Formula, Space group, Functional, Average nearest-neighbor distance around Al (CN = 4) [angstrom], Average nearest-neighbor distance around Ga (CN = 4) [angstrom]
Ca3Al2GaSi2NbO14, C2, r2SCAN, 1.771, 1.843